First-principles data

Formula & Space group & Case & Method & Remark & Result \\
\hline
HfZr2TiN2 & Amm2 & (010) surface, 3.8 Å film & DFT (PBEsol) & - & density of states N(E) averaged over approximately E_F ± 0.2 eV 0.903 states/eV per atom \\
FeB-type TiSi & Pnma & (010) surface, 11.0 Å film & DFT-LDA & - & density of states N(E) averaged over approximately E_F ± 0.2 eV 0.583 states/eV per atom \\
Au1 Pd1 Zn2 & Fm-3m & - & r2SCAN meta-GGA & - & density of states N(E) averaged over approximately E_F ± 0.2 eV 0.292 states/eV per atom; average Fermi velocity 12.11 10⁵ m/s \\
MoAg & P21/m & (010) surface, 8.2 Å film & DFT (PBEsol) & - & density of states N(E) averaged over approximately E_F ± 0.2 eV 0.606 states/eV per atom \\
VTaSe4 & Cmmm & - & DFT (PBEsol) & - & density of states N(E) averaged over approximately E_F ± 0.2 eV 0.724 states/eV per atom; spin polarisation in the vicinity of the Fermi level 68.75 %; largest atomic spin magnetic moment 1.553 μB \\
Fe1 Ni4 & C2/m & (100) surface plane, 10.8 Å thin film & DFT (PBE) & - & density of states N(E) averaged over approximately E_F ± 0.2 eV 1.341 states/eV per atom; spin polarisation in the vicinity of the Fermi level -75.61 %; largest atomic spin magnetic moment 2.817 μB \\
Cr3GeN & P-421m & (100) surface, 5.3 Å film & DFT-LDA & doubtful: the average over energy may be far from the value at the Fermi level itself, and can even change the other way & density of states N(E) averaged over approximately E_F ± 0.2 eV 1.100 states/eV per atom \\
Ni1 Se1 Te1 & P3m1 & (11-20) surface plane, 5.6 Å thin film & WC & - & density of states N(E) averaged over approximately E_F ± 0.2 eV 0.769 states/eV per atom \\
ordered Hf0.5Zr0.5 & - & (11-20) film, around 10 angstroms thick, outermost hafnium swapped out for lithium & r2SCAN+SOC & - & density of states N(E) averaged over approximately E_F ± 0.2 eV 1.016 states/eV per atom \\
Ge1 Pd1 Pt1 Si1 & P21/m & (010) surface plane, 7.2 Å thin film & RPBE & - & density of states N(E) averaged over approximately E_F ± 0.2 eV 0.431 states/eV per atom \\
disilicon carbide (Si2C) & Imm2 & - & DFT (PBE) & - & density of states N(E) averaged over approximately E_F ± 0.2 eV 0.139 states/eV per atom \\
tantalum monocarbide (TaC) & - & (110) film, around 9 angstroms thick, outermost tantalum swapped out for niobium & DFT (PBEsol) & - & density of states N(E) averaged over approximately E_F ± 0.2 eV 0.350 states/eV per atom \\
Nb1 S2 Sc1 Se2 & C2/m & - & DFT-LDA & - & density of states N(E) averaged over approximately E_F ± 0.2 eV 0.233 states/eV per atom \\
Al1 Na1 Si1 & - & (100) film, around 8 angstroms thick, outermost aluminum swapped out for magnesium & DFT (PBEsol) & - & density of states N(E) averaged over approximately E_F ± 0.2 eV 0.538 states/eV per atom \\
LaIrGe3 & I4mm & (100) surface, 4.5 Å film & DFT (PBE) & - & density of states N(E) averaged over approximately E_F ± 0.2 eV 0.686 states/eV per atom \\
ordered In0.2Al0.8 & I4/mmm & (110) surface plane, 6.3 Å thin film & DFT (PBEsol) & doubtful & density of states N(E) averaged over approximately E_F ± 0.2 eV 0.467 states/eV per atom \\
nickel diarsenide (NiAs2) & Fm-3m & - & DFT (PBEsol) & - & density of states N(E) averaged over approximately E_F ± 0.2 eV 0.297 states/eV per atom \\
Au1 Ga1 & Pnma & (010) surface plane, 3.7 Å thin film & DFT (PBE) & doubtful & density of states N(E) averaged over approximately E_F ± 0.2 eV 0.344 states/eV per atom \\
Lu1 Os2 Si2 & I4/mmm & - & DFT (PBE) & - & density of states N(E) averaged over approximately E_F ± 0.2 eV 0.583 states/eV per atom \\
Mo1 Nb1 Se4 & Cm & sheet, 2 monolayers & r2SCAN+rVV10 & - & density of states N(E) averaged over approximately E_F ± 0.2 eV 0.584 states/eV per atom \\
As1 Ni1 Se1 & P213 & (001) surface plane, 11.8 Å thin film & DFT (PBE) & - & density of states N(E) averaged over approximately E_F ± 0.2 eV 0.501 states/eV per atom \\
Co2 Ni1 Si6 & P-3m1 & (11-20) surface plane, 3.8 Å thin film & DFT (PBE) & - & density of states N(E) averaged over approximately E_F ± 0.2 eV 0.518 states/eV per atom \\
RuAl2Co & Fm-3m & (110) surface, 4.1 Å film & DFT (PBEsol) & - & density of states N(E) averaged over approximately E_F ± 0.2 eV 1.640 states/eV per atom \\
Hf1 N3 Ta1 Ti1 & P3m1 & (11-20) surface plane, 6.1 Å thin film & DFT (PBE) & - & density of states N(E) averaged over approximately E_F ± 0.2 eV 0.530 states/eV per atom \\